Computed values

HSE06 on r2SCAN geometries predicts that an O atom (bonded to 2 In, 1 Ga and 1 Zn; 2.95 Å from the defect) at interstitial H (charge +1; as a hydroxyl; nearest metals Ga at 2.5 Å, Zn at 2.7 Å, Zn at 2.7 Å, In at 2.8 Å and Zn at 2.8 Å) in amorphous InGaZnO4 quenched at 3 K/ps (remark: such values missed their lab check; a learned potential made the glass) has a quadrupole coupling C_Q of ¹⁷O of 4.37 MHz. r2SCAN+rVV10//rev-vdW-DF2 predicts that the SiH3 adlayer on the Si-terminated C54 TiSi2(111) surface (simulation cell of 1.36 nm² in the surface plane) (remark: not checked against measurements) has a mean formation energy per adsorbate (0.7 per nm², against SiH4(g) and H2(g)) of -0.43 eV, a mean formation energy per adsorbate (2.9 per nm², against SiH4(g) and H2(g)) of -0.39 eV and a mean formation energy per adsorbate (4.4 per nm², against SiH4(g) and H2(g)) of -0.38 eV. one-shot HSE06 on r2SCAN+rVV10 orbitals and geometries predicts that a vacuum-separated ZrO2 (-101) slab containing 4 cation layers and constructed from the monoclinic structure (space group P21/c) (uncovered surfaces) (remark: not checked against measurements; the film left that phase as it relaxed, and what it became depends on the search) has an excess energy per surface area (mean of both faces, relative to the crystal) of 1.275 J/m² and an energy relative to the bulk monoclinic (P21/c) phase of 703.7 meV per cation. DFT (PBEsol) gives zirconium-doped wurtzite Al0.75Sc0.25N (6.25% of the cation sites) with 2.08% compensating cation vacancies ((0001) film, 0% biaxial strain, one Al32Sc12Zr3N48 SQS) (remark: not checked against measurements) a longitudinal sound speed along c at open circuit of 8.42 km/s.